Calculated properties

Task: estimate the HSE06 ΔSCF on r2SCAN+rVV10 geometries result for a Cl atom (in Cl3Si; bonded to Si; one of 3 alike) of reacted SiHCl3 (split into Cl3HOSi (with OH from the slab, with no bond to the surface) and H (on Ge)) on Ge(100)-2×1 surface saturated with H–Ge–Ge–OH dimers, all oriented the same way within a row (adsorbate coverage of 0.78 per nm²) (remark: not checked against measurements; other products may be lower).
Answer: Cl 2p3/2 XPS chemical shift referenced to the Cl atom bonded to Si in the free SiHCl₃ molecule -1.52 eV

Task: estimate the HSE result for Y on the Sn site in rutile SnO₂ (charge 0, spin 1/2, about Cs symmetry, nucleus: Sn with 6 O at 1.99 to 2.14 Å, 2.14 Å from the atom with the most spin).
Answer: ∫(ρ↑ − ρ↓) dV over the atom's Voronoi cell -0.006 electrons, local s-channel spin population (PAW-sphere projection) -0.003 electrons, net p-electron spin within the atom's projector augmented-wave sphere -0.007 electrons, Nd↑ − Nd↓ in the atom's PAW sphere -0.003 electrons and atomic f spin population ρf (PAW sphere) 0.001 electrons

Q: What does PBEsol ΔSCF on r2SCAN+rVV10 geometries give for a C atom (in a molecule with no bond to the surface; bonded to 2 H, C and Zn; one of 2 alike) of intact adsorbed ZnEt2 on α-cristobalite SiO₂(101) surface with 2.4 OSi(CH3)3 and 2.4 OH groups per nm² (adsorbate coverage of 0.61 per nm²) (remark: its lab check passed, but had no case like this; one of several forms of this termination)?
A: The C 1s binding energy (referenced to the vacuum level of the adsorbate-free surface, calibrated to one measured line) is 288.33 eV.

Task: estimate the r2SCAN on HSE06 geometries result for an As-on-Ga antisite defect paired with the Ga vacancy in As1 Ga1 (charge 0, spin 1/2, about C1 symmetry, nucleus: As with 3 Ga at 2.42 to 2.45 Å, 3.66 Å from the atom with the most spin) (remark: probably depends on the cell's size).
Answer: ∫(ρ↑ − ρ↓) dV over the atom's Voronoi cell 0.037 electrons

Task: estimate the RPBE//rev-vdW-DF2 result for the surface reaction Ir(acac)3(ads) → Ir(acac)2(ads) + acac(ads) on Ir(211) at an initial B coverage of 2.2 nm⁻² (1.82 nm² cell, acac: acetylacetonate) (remark: DFT didn't follow the whole path).
Answer: forward barrier Ea,fwd, referenced to the adsorbed reactant 1.12 eV and apparent activation energy relative to the gas-phase reactant 1.07 eV

Task: estimate the r²SCAN result for an O atom (bonded to 2 Ga and 2 Zn; 3.37 Å from the defect) at an O vacancy (charge +2; the missing O was bonded to 1 Ga and 3 Zn; nearest metals Ga at 2.2 Å, Zn at 2.7 Å, Zn at 2.8 Å, Zn at 2.8 Å and Zn at 3.1 Å) in amorphous Ga-Zn oxide (Ga:Zn = 1:1) (remark: such values missed their lab check; a learned potential made the glass; includes a lasting rearrangement of the glass).
Answer: electric quadrupole coupling constant C_Q of the O-17 nucleus -1.81 MHz and EFG tensor asymmetry 0.85

Q: What does PBEsol on HSE06 geometries give for As on the N site paired with Mg on the Ga site in Ga1 N1 (charge 0, spin 1/2, about C3v symmetry, nucleus: Mg with 4 N at 1.99 to 2.46 Å and 1 As at 2.52 Å, part of the defect, 2.52 Å from the atom with the most spin) (remark: the isotropic part lacks core polarization)?
A: The isotropic HFCC of magnesium-25 is 2.30 MHz and the axial component b of the ²⁵Mg hyperfine tensor (A∥ = A_iso + 2b) is -1.27 MHz.

Task: estimate the r2SCAN+rVV10 result for Pca2₁ ZrO₂ with 12.5% Ti on the cation sites (biaxially strained (-2%) (001) film, single Zr₂₈Ti₄O₆₄ SQS, coherent polarization reversal by exchange of the polar and nonpolar spacer layers).
Answer: V‡ per cation site 32.44 Å3 and calculated band-gap energy (at the transition state) 3.5 eV

Task: estimate the r2SCAN with semicore states result for a Ga atom (bonded to 4 O at 1.81 to 1.99 Å) in amorphous In-Ga-Zn oxide (In:Ga:Zn = 1:4:1) (defect-free, quenched sample 4) (remark: such values missed their lab check; a learned potential made the glass).
Answer: quadrupole interaction constant C_Q of the ⁷¹Ga nucleus 32.8 MHz

Task: estimate the PBEsol ΔSCF on r2SCAN+rVV10 geometries result for an N atom (in C6H17HfN2O; bonded to 2 C and Hf; one of 2 alike) of the adsorbed product of the step O-Hf(NEtMe)3* + H2O → O-Hf(NEtMe)2(OH)* + HNEtMe (earlier: Hf(NEtMe)4 binds at O-H and loses NEtMe as HNEtMe) on amorphous HfO₂ with a surface OH density of 6.7 nm⁻² (adsorbate coverage of 0.84 per nm²) (remark: its lab check passed, but had no case like this; one small patch, and a learned potential made the glass; the product may have lower forms).
Answer: N 1s binding energy (referenced to the vacuum level of the adsorbate-free surface, calibrated to one measured line) 401.84 eV

Q: What does DD-RSH-CAM give for Cr on Ti's site in rutile TiO2 (space group P42/mnm) (remark: this method missed its lab check on levels)?
A: The free-to-bound emission linewidth at 300 K (hole capture in charge state -2) is 0.69 eV.

Task: estimate the r2SCAN+rVV10 result for the band of the twist of CH2 bonded to C and N (mixed with the wag of CH2 bonded to C and N; the higher in wavenumber of 2 such; one mode per cell) at the reacting site before the step O-H* + O-SiH2(NEt2)* → (O)2SiH2* + HNEt2 (earlier: SiH2(NEt2)2 binds at O-H and loses NEt2 as HNEt2) on amorphous InGaZnO₄ surface with 6.9 OH groups per nm² (cell covering 1.2 square nanometres) (remark: one small patch, and a learned potential made the glass).
Answer: assigned motion's contribution to the vibrational band 54 %

Q: What does LAK on r2SCAN geometries give for a Ga atom (bonded to 4 O at 1.78 to 1.91 Å) in indium gallium oxide (amorphous, 2 In per 1 Ga) (quenched structure 7, no defects) (remark: such values missed their lab check; a learned potential made the glass)?
A: The quadrupole interaction constant C_Q of the ⁷¹Ga nucleus is -23.7 MHz.

Task: estimate the GGA-PBEsol result for vacancy-compensated Sc-doped Pca2₁ Hf₀.₇₅Zr₀.₂₅O₂, Sc on 6.25% of cation sites and vacancies on 1.56% of O sites (zero external stress, single Hf₂₃Zr₇Sc₂O₆₃ SQS cell, concerted ferroelectric switching by O migration across the cation layers via Pbcm) (remark: not checked against measurements).
Answer: switching barrier Eb 158.6 meV per formula unit, energy of the switched state relative to the initial state, with the dopant sites unchanged 1.0 meV per formula unit and spontaneous polarisation along c, taken as half the switched charge 66.9 μC cm⁻²

Q: What does GGA-PBEsol give for a single Ni adatom on Al(100) (remark: the same calculation in r2SCAN+rVV10 missed its lab check on barriers; the adatom is metastable, as it's lower once it enters or rearranges the surface)?
A: The Ea for hopping along the fast-diffusion direction is 0.389 eV.

Task: estimate the LAK on r2SCAN geometries result for a Ga atom (neighbours O at 1.82, 1.86, 1.88 and 1.97 Å; nearest metal Ga at 2.75 Å; 2.55 Å from the defect) at an O vacancy (charge +2; the missing O was bonded to 1 In and 2 Ga; nearest metals Ga at 2.4 Å, Ga at 2.6 Å, In at 2.6 Å, In at 3.0 Å and Ga at 3.1 Å) in indium gallium oxide (amorphous, 1 In per 5 Ga) (remark: such values missed their lab check; a learned potential made the glass; includes a lasting rearrangement of the glass; the sign means little, as η is near 1).
Answer: quadrupole interaction constant C_Q of the ⁷¹Ga nucleus 26.4 MHz and EFG tensor asymmetry 0.93

Task: estimate the r²SCAN result for an In atom (bonded to 5 O; 3.89 Å from the defect) at an O vacancy (charge 0; the missing O was bonded to 2 Ga and 1 Zn; nearest metals Ga at 1.6 Å, Ga at 1.7 Å, Zn at 2.7 Å, Ga at 3.4 Å and Zn at 3.5 Å) in amorphous In-Ga-Zn oxide (In:Ga:Zn = 2:3:1) (remark: such values missed their lab check, which had only other elements; a learned potential made the glass; the sign means little, as η is near 1).
Answer: ¹¹⁵In NQCC (C_Q) 113 MHz and EFG tensor asymmetry 0.96

Task: estimate the DD-r2SCAN result for Ti on the In site paired with the In vacancy in bixbyite In₂O₃ (space group Ia3̄) (first In site 6-coordinate by O, mean 2.18 Å, second In site 6-coordinate by O, mean 2.19 Å, spin-only moments 2 μB (charge +2) and 1 μB (charge +1)) (remark: the same atoms are lower as another defect; the host also self-traps holes; such values missed their lab check).
Answer: vertical transition energy for radiative hole capture, initial charge state +1 0.07 eV and vertical photoionisation energy for hole release from charge state +2 2.29 eV

Task: estimate the rev-vdW-DF2 result for the reaction cyclo[CH(SiCl)CHCHCHCH]* → cyclo[CH(Si)CHCHCHCH]* + Cl* on Sc/Si-terminated ScSi(010) (axes c < a < b).
Answer: TS Cl···Si distance (bond cleavage) 2.62 Å, imaginary frequency of the transition state (magnitude, rigid slab) 76 cm⁻¹, net Bader charge of the adsorbate at the transition state -1.16 e and ZPE correction to Ea,fwd -0.01 eV

Q: What does HSE give for a regular As-As bond with added H and F near the interface of Al2O3 on As-terminated In0.5Ga0.5As(001) (depth 1.2 Å in the In₀.₅Ga₀.₅As, upper As-terminated (001) face against Al₂O₃, interface 1) (remark: one site in one model)?
A: The spin-only total magnetic moment of the supercell, charge state +1 is 1 μB and the max. Hirshfeld spin per atom (As, q = +1) is 0.55 μB.

Q: What does r2SCAN with semicore states give for an O atom (bonded to 2 In and 2 Zn at 2.04 to 2.22 Å) in non-crystalline In–Ga–Zn oxide with [In]:[Ga]:[Zn] = 1:1:4 (quenched structure 5, no defects) (remark: such values missed their lab check; a learned potential made the glass)?
A: The electric quadrupole coupling constant C_Q of the O-17 nucleus is -2.73 MHz.

Task: estimate the CCSD(T)//ωB97X-D3(BJ) result for the gas-phase dissociative ionization e⁻ + Ta(NtBu)(OH) → Ta(NtBu)⁺ + OH + 2 e⁻ (remark: not checked against measurements; a ground state's spin is unsure).
Answer: 0 K thermochemical limit for the reaction 12.09 eV

Task: estimate the TASK on r2SCAN geometries result for P6_3mc InN with a substitutional C_In concentration of 8.9×10²⁰ cm⁻³ (2.78% of In sites) (periodic neutral dopants, r2SCAN lattice of the undoped material, dopant site symmetry m, SOC not included) (remark: the same calculation in HSE06 missed its lab check).
Answer: optical bandgap increase with EF raised rigidly in the undoped host bands to give the same electron count 1.693 eV, optical mass m_opt of the unperturbed host bands filled to the same electron concentration 0.390 m_e and rigid-band unscreened plasma energy of the pristine host at equal electron density 1.77 eV

Q: What does binary-encounter-Bethe (BEB) theory on G0W0 levels//ωB97X-D3(BJ) give for gaseous Mo(NtBu)(OH)2 (name: (tert-butylimido)dihydroxomolybdenum) (remark: not checked against measurements; a ground state's spin is unsure)?
A: The electron-impact TICS at 8 eV is 0.332 Å², the electron-impact TICS at 10 eV is 0.886 Å², the electron-impact TICS at 12 eV is 1.77 Å², the electron-impact TICS at 15 eV is 4.26 Å², the electron-impact TICS at 20 eV is 9.36 Å² and the electron-impact TICS at 30 eV is 16.5 Å².